Computed values

Calculations on Pd2Cl5F3 (Cm) with r²SCAN+SOC yield an energy of mixing from PdF4 and PdCl4 in the I41md structure of -2.872 meV/atom.